When strontium trisulfide (SrS₃) [#41] is calculated with r²SCAN+rVV10 (remark: elastically unstable), the ρ is 3.11 g cm⁻³. We ran r²SCAN+rVV10 on Fe2SeS [P4mm] and found that its density of states effective mass for electrons is 3.4 m_e, its CB effective density of states at 300 K is 1.6e+20 cm⁻³, its energy separation to the next conduction band of the same spin is 0.16 eV, its effective mass of holes is 2.1 m_e, its hole density-of-states effective mass is 4.6 m_e and its effective density of states for holes at T = 300 K is 2.5e+20 cm⁻³.